DFT results

Calculations on a hydroxyl's O at interstitial H (charge +1) in amorphous InGaZnO4 (cooled at 3 K/ps) with LAK ΔSCF on r²SCAN geometries (remark: a learned potential made the glass; without the cell's charged background, about 0.2 eV higher per unit of positive charge; some sites include a lasting rearrangement of the glass) yield an average O 1s binding energy of the 3 sites bonded to 1 In and 1 Zn minus the average for O in the defect-free film of 1.12 eV and an average O 1s binding energy of the 4 sites bonded to 1 In and 2 Zn minus the average for O in the defect-free film of 1.41 eV.
Calculations on a B interstitial defect in bromellite (beryllium oxide) with DD-RSH-CAM yield a nearest-neighbour B–O distance, charge state +1 of 1.20 Å, a nearest-neighbour B–O distance, charge state 0 of 1.27 Å, a nearest-neighbour B–O distance, charge state -1 of 1.36 Å and a nearest-neighbour B–O distance, charge state -3 of 1.48 Å.
With LAK on r²SCAN geometries, we obtain for an In atom (bonded to 6 O; 2.98 Å from the defect) at an O vacancy holding two H (charge 0; as two H on metals; the missing O was bonded to 2 In and 1 Zn; nearest metals Zn at 1.9 Å, In at 2.0 Å, In at 2.1 Å, In at 3.1 Å and In at 3.4 Å) in amorphous In-Zn-O with In:Zn = 1:1 (remark: such values missed their lab check, which had only other elements; a learned potential made the glass; includes a lasting rearrangement of the glass) a ¹¹⁵In nuclear quadrupole coupling constant (C_Q) of 102 MHz.
Calculations on interstitial Pt in beta-Si3N4 (space group P63/m) (charge -1, spin 1/2, about C3h symmetry, nucleus: Si with 4 N at 1.76 to 1.78 Å, 2.58 Å from the atom with the most spin, mean of 3 alike) with HSE06 (remark: this charge is never the stable one) yield a net spin within the atom's Voronoi cell of 0.032 electrons, a site-projected net spin of s character (PAW sphere) of -0.001 electrons, a p contribution to the site's PAW-sphere spin magnetisation of 0.005 electrons and a d contribution to the site's PAW-sphere spin magnetisation of 0.006 electrons.
With r²SCAN on PBEsol geometries, we obtain for randomly distributed Al vacancies in tetragonal titanium aluminide (space group P4/mmm) (defect-to-lattice-site ratio 5.9:100, corresponding to 12% of the aluminum positions) a density of states at the Fermi level of 0.86 states/(eV atom).
Calculations on an N atom (in C6H17N3Si; bonded to 2 C and Si, and to W of the surface; N-C 1.47 Å, N-Si 1.92 Å, N-surface W 2.20 Å) of reacted SiH(NMe2)3 (split into C6H18N3Si (on W) and H (on W)) on bare (110)-oriented tungsten surface (at a coverage of 0.88/nm²) with r²SCAN+rVV10 (remark: other products may be lower) yield a height z (z = 0 at the top heavy atom of the adsorbate-free surface) of 2.3 Å.
Calculations on gaseous SiH(OH)3 (name: trihydroxysilane) with binary-encounter-Bethe (BEB) theory on Hartree-Fock orbitals with an ωB97M-V threshold (remark: not checked against measurements; its ionization threshold is unsure) yield a peak value of the total electron ionisation cross-section Q_ion of 7.88 Å² and an electron energy at the peak of the ionisation cross section of 92 eV.
With r²SCAN, we obtain for IrGe4 (space group P3121) (r2SCAN structure) a (ρ₀λ)_a, constant mean free path of 76.2 ×10⁻¹⁶ Ω m², a ρ₀λ product along c (constant mean free path approximation) of 22.7 ×10⁻¹⁶ Ω m² and a resistivity times electron mean free path (same λ for all states, from the directional mean of the conductivity) of 42.7 ×10⁻¹⁶ Ω m².